Computed values

formula & space group & system & method & remark & ΔE$_{sub}$ [eV] \\
\hline
Cu$_{2}$HgSnSe$_{2}$Te$_{2}$ & C2 & sulfur substitutional on selenium (S$_{Se}$), site fraction 1/8 & PET-MAD-S 1.6 (machine-learned potential) & - & -0.08 \\
Zn2TiO4 & P4322 & Cu substituting for Zn (6-fold site), 1 in 8 & BEEF-vdW & doubtful: it includes the strain energy of another functional's geometry & 2.00 \\
keithconnite (Pd$_{20}$Te$_{7}$) & - & nitrogen substitutional on tellurium (N$_{Te}$) (12-fold site), site fraction 1/7 & PET-MAD-S 1.6 (machine-learned potential) & - & 4.43 \\
BaSb & P$\bar{6}$2m & potassium substitutional on barium (K$_{Ba}$) (site 2 of 2), site fraction 1/18 & rev-vdW-DF2 & doubtful: it includes the strain energy of another functional's geometry & 1.65 \\